DFT results

niobium trialuminide (I4/mmm), H trapped at a vacancy of Al, symmetry-distinct Al site of lowest energy, 2 H–Nb and 2 H–Al contacts by PBEsol on rescaled r2SCAN geometries (remark: not checked against measurements; it has a very soft mode at the vacancy, so its vibrations are rough) → zero-point-corrected vacancy binding energy E_bind of interstitial H (ZPE from r2SCAN, positive when binding is favorable) 0.89 eV